DFT results

DFT (r2SCAN) gives ZnMo2O7 [P21] a maximum Pockels coefficient r_max of 10.8 pm/V, a max. electro-optic FOM (n³r) of 55.5 pm/V and a highest n³r normalized by the relative permittivity in the field direction of 6.69 pm/V.
DFT (r2SCAN) predicts that B2CS [I-42d, #122] has a maximum Pockels coefficient r_max of 0.22 pm/V, a max. electro-optic FOM (n³r) of 4.61 pm/V and a highest n³r normalized by the relative permittivity in the field direction of 0.56 pm/V.
DFT (r2SCAN) gives Ca2MgAsP [Cmc2_1, #36] a maximum Pockels coefficient r_max of 1.14 pm/V, a max. electro-optic FOM (n³r) of 22.9 pm/V and a highest n³r normalized by the relative permittivity in the field direction of 1.59 pm/V.
DFT (r2SCAN) gives Zn2OS [I-42d, #122] a maximum Pockels coefficient r_max of 0.66 pm/V, a max. electro-optic FOM (n³r) of 7.75 pm/V and a highest n³r normalized by the relative permittivity in the field direction of 0.80 pm/V.